Simulation summary

1. Cs2MnSe2 (Ibam), neutral Se interstitial (Se_i), 30 atoms per supercell, pure elements as reference: hybrid DFT (HSE06) (remark: not the ground state; doubtful: it includes the strain energy of another functional's geometry) formation energy E_f 0.47 eV
2. La3Y12Sc (P4/mmm), neutral Sc on the La site (Sc_La) (site 2 of 2), 32 atoms per supercell, pure elements as reference: PET-MAD-S 1.6 (machine-learned potential) formation energy E_f 0.33 eV
3. LaAgGa2Al (I-4m2), neutral Ag interstitial (Ag_i), 25 atoms per supercell, pure elements as reference: PET-OMat-S (machine-learned potential) formation energy E_f 2.52 eV
4. BaTlO6I (P312), neutral Cu interstitial, 27-atom cell, from the pure elements: hybrid DFT (HSE06) (remark: doubtful: a label or description may not fit the structure that was computed) formation energy E_f 0.64 eV
5. Ti2V2W3 (R-3m), neutral vanadium on the W site (8-fold site), 28 atoms per supercell, pure elements as reference: SOGGA (remark: doubtful: it includes the strain energy of another functional's geometry) formation energy E_f 0.32 eV
6. SrMg2WN4 (Pmn21), neutral Mg interstitial (Mg_i), 32 atoms per supercell, pure elements as reference: DFT (PBEsol) formation energy E_f 3.89 eV
7. Ti7Bi (I4/mmm), neutral Ti-site vacancy (V_Ti) (next to 2 Bi and 10 Ti), 32-atom host supercell, Bi-rich regime: r2SCAN+SOC (remark: doubtful: it includes the strain energy of another functional's geometry) formation energy E_f 1.80 eV
8. Hf6VC7 (C2/m), neutral C-site vacancy (v_C) (site 2 of 4), 42 atoms per supercell, pure elements as reference: DFT (PBEsol) formation energy E_f 1.09 eV
9. TiSn3NbS10 (P3m1), neutral S-site vacancy (V_S) (site 7 of 10), 45 atoms per supercell, pure elements as reference: DFT (r2SCAN) (remark: doubtful: it includes the strain energy of another functional's geometry) formation energy E_f 1.77 eV
10. EuNiGe3 (I4mm), neutral Ni vacancy, 25-atom cell, from the pure elements: PET-OMat-S (machine-learned potential) formation energy E_f 1.71 eV
11. ScCoTiSi2 (C2/m), neutral Si-site vacancy (V_Si) (3-fold site), 30 atoms per supercell, pure elements as reference: vdW-DF3-opt2 (remark: doubtful: it includes the strain energy of another functional's geometry) formation energy E_f 3.37 eV
12. La7Ir3 (P63mc), neutral La-site vacancy (V_La) (site 1 of 3), 40-atom host supercell, Ir-rich regime: BLYP (remark: doubtful: it includes the strain energy of another functional's geometry) formation energy E_f 1.07 eV
13. H8CdCuO4Cl4 (P-1), neutral H vacancy (site 3 of 4), 36-atom cell, from the pure elements: DFT (r2SCAN) (remark: doubtful: it includes the strain energy of another functional's geometry) formation energy E_f 2.60 eV
14. Ca3As2P (P-62m), neutral As on the P site (As_P), 36 atoms per supercell, pure elements as reference: hybrid DFT (HSE06) (remark: doubtful: it includes the strain energy of another functional's geometry) formation energy E_f 0.02 eV
15. Li2Cu2TiS4 (I-42m), neutral Cu-site vacancy (V_Cu), 36 atoms per supercell, pure elements as reference: hybrid DFT (HSE06) (remark: doubtful: it includes the strain energy of another functional's geometry) formation energy E_f 2.02 eV
16. LaYRh4Si4 (P4/mmm), neutral Y-site vacancy (V_Y), 40 atoms per supercell, pure elements as reference: r2SCAN+SOC formation energy E_f 4.45 eV